First-principles data

We ran HSE06 on C on N's site next to a vacancy of N in Si2N2O [Cmc21] (charge -1, spin 1/2, about C1 symmetry, nucleus: N with 3 Si at 1.70 to 1.77 Å, 4.47 Å from the atom with the most spin) and found that its ¹⁴N isotropic hyperfine coupling constant is 17.7 MHz, its ¹⁴N dipolar HFCC A_dip (A∥ = A_iso + 2A_dip) is 2.80 MHz, its ¹⁴N quadrupole coupling constant e²qQ/h is -2.12 MHz, its asymmetry parameter η is 0.11, its spin-up minus spin-down electron count in the atom's Voronoi cell is 0.056 electrons and its atomic s spin population ρ_s (PAW sphere) is 0.006 electrons.
When the carbon–phosphorus complex (C_N–P_Si) in beta-silicon nitride [P63/m, no. 176] (charge -1, spin 1/2, on the N site with 3 Si at a mean 1.74 Å, about Cs symmetry, nucleus: N with 2 Si at 1.68 to 1.71 Å and 1 P at 1.82 Å, 1.82 Å from the atom with the most spin, mean of 2 alike) is calculated with PBEsol on HSE06 geometries (remark: this charge is never the stable one), the ¹⁴N isotropic hyperfine coupling constant is 87.0 MHz, the ¹⁴N dipolar HFCC A_dip (A∥ = A_iso + 2A_dip) is 5.27 MHz, the ¹⁴N quadrupole coupling constant e²qQ/h is -2.38 MHz and the spin-up minus spin-down electron count in the atom's Voronoi cell is 0.145 electrons.
We ran HSE06 on phosphorus incorporated on the nitrogen sublattice in w-aluminum nitride (charge +1, spin 1/2, about C3v symmetry, nucleus: N with 4 Al at 1.88 to 1.91 Å, 3.15 Å from the atom with the most spin, mean of 3 alike) and found that its ¹⁴N isotropic hyperfine coupling constant is 4.21 MHz, its ¹⁴N dipolar HFCC A_dip (A∥ = A_iso + 2A_dip) is 2.40 MHz, its ¹⁴N quadrupole coupling constant e²qQ/h is 0.21 MHz, its asymmetry parameter η is 0.75, its spin-up minus spin-down electron count in the atom's Voronoi cell is 0.044 electrons and its atomic s spin population ρ_s (PAW sphere) is 0.002 electrons.
We ran PBEsol on HSE06 geometries on interstitial F next to interstitial F in wurtzite GaN [P63mc] (charge -1, spin 1/2, about Cs symmetry, nucleus: N with 4 Ga at 1.92 to 1.97 Å, 2.69 Å from the atom with the most spin, mean of 2 alike) and found that its ¹⁴N isotropic hyperfine coupling constant is 8.68 MHz, its ¹⁴N dipolar HFCC A_dip (A∥ = A_iso + 2A_dip) is 3.22 MHz, its ¹⁴N quadrupole coupling constant e²qQ/h is -0.46 MHz and its spin-up minus spin-down electron count in the atom's Voronoi cell is 0.059 electrons.